formula	symmetry	theory	remark	result
orthorhombic Mg1 S1 Te3 Zn3	Amm2	DFT-PBEsol	-	hole mass (harmonic mean over directions) 0.233 m_e
orthorhombic Ca4 O8 Ru1 Ti1	Cmmm	MACE-MPA-0 (machine-learned potential)	without LO-TO splitting	highest zone-center phonon frequency 832 cm⁻¹